First-principles data

La-Mg-Cu compound LaMg4Cu (space group P-62m), after r2SCAN structural relaxation; LAK; specific Sharvin conductance, (0001) plane 0.586 ×10¹⁵ S/m²; specific Sharvin conductance, (10-10) plane 0.253 ×10¹⁵ S/m²; specific Sharvin conductance, (11-20) plane 0.256 ×10¹⁵ S/m²; specific Sharvin conductance, (10-11) plane 0.547 ×10¹⁵ S/m²
Lu-Pd-Ga compound LuPdGa (space group Pnma), after r2SCAN structural relaxation, unit cell with b < a < c; LAK; specific Sharvin conductance, (001) plane 0.389 ×10¹⁵ S/m²; specific Sharvin conductance, (100) plane 0.590 ×10¹⁵ S/m²; specific Sharvin conductance, (010) plane 0.562 ×10¹⁵ S/m²; specific Sharvin conductance, (110) plane 0.606 ×10¹⁵ S/m²; specific Sharvin conductance, (101) plane 0.543 ×10¹⁵ S/m²; specific Sharvin conductance, (011) plane 0.528 ×10¹⁵ S/m²
Sr-Sn compound SrSn (space group Cmcm), relaxed using the r2SCAN functional, c the shortest axis and b the longest; LAK; specific Sharvin conductance, (111) plane 0.192 ×10¹⁵ S/m²
CoB (space group Pnma), r2SCAN structure, axes b < c < a; LAK (remark: it has a gap, or nearly one, in some functional, so may be no metal); specific Sharvin conductance, (001) plane 0.0530 ×10¹⁵ S/m²; specific Sharvin conductance, (100) plane 0.0578 ×10¹⁵ S/m²; specific Sharvin conductance, (010) plane 0.0563 ×10¹⁵ S/m²; specific Sharvin conductance, (110) plane 0.0560 ×10¹⁵ S/m²; specific Sharvin conductance, (101) plane 0.0566 ×10¹⁵ S/m²; specific Sharvin conductance, (011) plane 0.0576 ×10¹⁵ S/m²
LiPdAl2 (space group Fm-3m), r2SCAN structure; PBEsol; specific Sharvin conductance, (001) plane 0.675 ×10¹⁵ S/m²; specific Sharvin conductance, (110) plane 0.685 ×10¹⁵ S/m²; specific Sharvin conductance, (111) plane 0.727 ×10¹⁵ S/m²
calcium palladium phosphide (CaPd2P2) (space group I4/mmm), after r2SCAN structural relaxation; HSE06; specific Sharvin conductance, (001) plane 0.648 ×10¹⁵ S/m²; specific Sharvin conductance, (100) plane 0.485 ×10¹⁵ S/m²; specific Sharvin conductance, (110) plane 0.497 ×10¹⁵ S/m²; specific Sharvin conductance, (101) plane 0.532 ×10¹⁵ S/m²; specific Sharvin conductance, (111) plane 0.512 ×10¹⁵ S/m²
Li-Au-In compound Li2AuIn (space group F-43m), after r2SCAN structural relaxation; r2SCAN; specific Sharvin conductance, (001) plane 0.772 ×10¹⁵ S/m²; specific Sharvin conductance, (110) plane 0.751 ×10¹⁵ S/m²; specific Sharvin conductance, (111) plane 0.767 ×10¹⁵ S/m²
delta-NbH2, after r2SCAN structural relaxation; r2SCAN; specific Sharvin conductance, (001) plane 0.946 ×10¹⁵ S/m²; specific Sharvin conductance, (110) plane 0.914 ×10¹⁵ S/m²; specific Sharvin conductance, (111) plane 0.902 ×10¹⁵ S/m²